Task: estimate the HSE06 hybrid DFT result for the rhombohedral B4C(10-11) surface (terminated by a half-occupied layer of B, with B and 2 B beneath, from the bulk band edges).
Answer: ionization potential 6.5 eV

Task: estimate the r2SCAN meta-GGA result for the (102) surface of SrPO3F (space group P21/c) (ending in F (out of SrPO2F) over SrPO2 (out of SrPO2F) and O, from the bulk band edges).
Answer: ionization potential 7.3 eV

Q: What does HSE06 hybrid DFT give for the (110) surface of Ba2PdO3 (space group Immm) (ending in O over Ba2PdO2, from the bulk band edges)?
A: The ionization potential is 5.4 eV.

Q: What does r2SCAN meta-GGA give for the hexagonal LaO3H3(10-11) surface (space group #176) (terminated by a half-occupied layer of H, with O, a half-occupied layer of H and O beneath, from the bulk band edges)?
A: The ionization potential is 5.4 eV.

Task: estimate the r2SCAN+U result for the hexagonal InMnO3(10-10) surface (space group #185) (O-terminated, with MnInO, O and InMnO3 beneath, from the bulk band edges).
Answer: ionization potential 5.5 eV

Task: estimate the HSE06 hybrid DFT result for the cubic antiperovskite AuK3O(100) surface (KAu-terminated, with K2O beneath, from the bulk band edges).
Answer: ionization potential 3.4 eV

Task: estimate the r2SCAN+U result for the NiMg3O4(310) surface (space group #221) (terminated by NiO (out of MgNiO2), with a half-occupied layer of Mg2O2 and MgNiO2 beneath, from the bulk band edges).
Answer: ionization potential 5.7 eV

Task: estimate the HSE06 hybrid DFT result for the Tm2SrS4(001) surface (space group #62) (S-terminated, with S and Sr beneath, from the bulk band edges) (remark: 4f levels left out).
Answer: ionization potential 6.4 eV